the reaction MoHCp2* → MoH(Cp)* + (Cp)* on Mo(321) was studied in rev-vdW-DF2 (remark: this method puts whole depositions too far uphill), where its energy of reaction with all species adsorbed separately equals -0.72 eV.

Within optB88-vdW//r²SCAN+rVV10, the reaction Ru(tmm)(CO)3 → C7H5O3Ru* + H* (by C-H scission; Ru(tmm)(CO)3 = tricarbonyl(trimethylenemethane)ruthenium) at a full inhibitor layer of (dimethylamino)trimethylsilane (bound by SiMe3(NMe2) → SiC5H14N* + ½ H2; 1.9 per nm²) on bare Ru(0001) slab (1.57 nm² supercell) (remark: not checked against measurements; the inhibitors move aside, over an unknown barrier) is found to have a final-state energy with products adsorbed, relative to reactants at infinite separation of -1.84 eV.

The reaction O-H* + Ru(EtCp)2 → O-Ru(EtCp)* + EtCpH (Ru(EtCp)2 = bis(ethylcyclopentadienyl)ruthenium) at a full inhibitor layer of (dimethylamino)trimethylsilane (bound by SiMe3(NMe2) + H* → SiC3H9* + C2H7N; 2.5 per nm²) on (101) surface of α-cristobalite SiO$_{2}$ with 4.9 single Si-OH groups per nm² (1.63 nm² supercell) was studied in rev-vdW-DF2//r²SCAN+rVV10 (remark: not checked against measurements), where its final-state energy with products adsorbed, relative to reactants at infinite separation equals 2.62 eV and its overall energy change of reaction from isolated reactants to isolated products equals 2.46 eV.